We ran LAK on r²SCAN geometries on an O atom (neighbours Ga at 1.85 Å (which has 3 O), In at 2.19 Å (5 O), In at 2.20 Å (6 O); 3.21 Å from the defect) at an O vacancy (charge +1; the missing O was bonded to 1 Ga and 3 Zn; nearest metals Ga at 1.9 Å, Zn at 2.1 Å, Zn at 2.8 Å, Zn at 3.1 Å and Ga at 3.3 Å) in melt-quenched amorphous InGaZnO$_{4}$ (quench rate 3 K/ps) (remark: not checked against measurements; a learned potential made the glass; it may ionize in a larger cell; this form is never the stable one in HSE06) and found that its isotropic component of the ¹⁷O hyperfine tensor is -41.0 MHz, its smallest-magnitude principal component of the oxygen-17 hyperfine interaction is -30.1 MHz, its intermediate-magnitude principal component of the oxygen-17 hyperfine interaction is -30.4 MHz and its principal ¹⁷O HFCC (largest in magnitude) is -62.4 MHz.